Simulation summary

According to r2SCAN, double perovskite WMgLaNaO6 (C2/m, no. 12) has a r²SCAN energy gap without spin-orbit interaction of 3.56 eV.

According to r2SCAN, spodumene (AlLiSi2O6) has a shear modulus of elasticity of 85.4 GPa, a Young modulus of 215 GPa, a lateral contraction ratio ν of 0.26, a ρ_calc of 3.17 g cm⁻³, a B of 146 GPa and an elastic anisotropy (universal index) of 0.38. Experiment gives it a shear modulus of 72 GPa (spodumene, single crystal, 298 K, isotropic aggregate value), a Poisson's ratio of 0.26 (spodumene, isotropic Voigt-Reuss-Hill average from single-crystal elastic constants), a density of 3.18 g/cm³ (spodumene, specific gravity) and a bulk modulus of 123.5 GPa (spodumene, single crystal, 298 K, adiabatic). Experiment gives AlLiSi2O6 (keatite type, P41212) a Young's modulus of 118 GPa (ceramic).

At the r2SCAN level, YCmV2O8 (I-4m2) shows a volume per atom of 13.8 Å³/atom.

According to r2SCAN, Au5Cr (Cmmm, no. 65) has a magnetization M of 0.00 μ_B/atom.

According to r2SCAN+rVV10, Ba2Sb3 (P21/c, no. 14) has an electron density-of-states effective mass of 1.2 m₀, an effective density of states in the conduction band at 300 K of 3.5e+19 cm^-3, an energy distance from the lowest conduction band to the next of 0.00 eV, a hole effective mass of 0.63 m₀, a hole density-of-states effective mass of 1.7 m₀ and an effective density of states in the valence band at 300 K of 5.5e+19 cm^-3.

According to r2SCAN, ReTlF6 (C2/m, no. 12) has a heat of formation of -2.33 eV atom⁻¹.

At the HSE06 level, InNiTeO6 (P42nm, no. 102) shows a computed electronic band gap of 1.68 eV.

According to r2SCAN, SrSc2O4 (C2/c) has a Sc 3d orbital occupancy per atom of 1.2, a DOS-weighted average of E − E_VBM over occupied Sc 3d states of -2.18 eV, an O 2p orbital occupancy per atom of 5.1 and a DOS-weighted average of E − E_VBM over occupied O 2p states of -1.63 eV.

According to r2SCAN, MoTiMgO6 (P42nm, no. 102) has a bandgap pressure coefficient αP of 10.1 meV/GPa, a computed change in band gap per unit volumetric strain of -1.88 eV, a computed volume deformation potential of the minimum direct band gap of -2.89 eV and a B of 185 GPa.

According to r2SCAN, Zr5NbZn4 (P4/mmm) has an absorption cross section per particle volume (C_abs/V) for a small sphere immersed in water, 400 to 700 nm of 13 μm²/μm³ and an absorption cross section per particle volume (C_abs/V) for a small sphere immersed in water, 700 to 1350 nm of 5.5 μm²/μm³.

At the r2SCAN+rVV10 level, Fr2TeBr4Cl2 (I4/mmm, no. 139) shows a volume per atom of 35.3 Å³/atom.

At the r2SCAN level, ZnHf3C2 (P63/mmc, no. 194) shows a wavelength of the reflectance dip of 520 nm and a minimum reflectance of the dip of 32 %.

At the r2SCAN level, the 121Sb Mössbauer parameters of NiHf2Sb (P21/m, no. 11) shows an antimony isomer shift referenced to InSb of 2.43 mm/s, an e²qQ for Sb of 0.56 mm/s, a Vzz(Sb) of -1.27 ×10²¹ V/m² and a Sb-site field-gradient asymmetry parameter of 0.11.

At the r2SCAN level, Cd2Yb3Li (P-3m1, no. 164) shows an intensity reflection coefficient at 450 nm of 48 %, an intensity reflection coefficient at 550 nm of 51 %, an intensity reflection coefficient at 633 nm of 64 % and an intensity reflection coefficient at 650 nm of 65 %.

According to r2SCAN, Zn2IrMg3 (P2/m, no. 10) has an ωp of 5.90 eV, an rms band velocity at the Fermi level of 8.79 ×10⁵ m/s, a product of electrical resistivity ρ and carrier mean free path λ of 12.8 ×10⁻¹⁶ Ω m², a min. plasma freq. of 4.73 eV, a largest principal plasma frequency of 6.90 eV and a ρλ along the most favorable axis of 9.78 ×10⁻¹⁶ Ω m².

At the r2SCAN+rVV10 shifted to the HSE06 gap level, Tl2KRbBr4 (P2/m, no. 10) shows a lowest photon energy with direct absorption coefficient α_dir ≥ 1 μm⁻¹ of 4.31 eV, a computed excess of the optical onset over the energy gap of 0.23 eV, a lowest photon energy with direct absorption coefficient α_dir ≥ 10 μm⁻¹ of 4.93 eV, a direct absorption coefficient at 589 nm of 0.00 per μm and an ideal solar cell efficiency for a 0.5 μm thick absorber with direct absorption only of 0.0 %.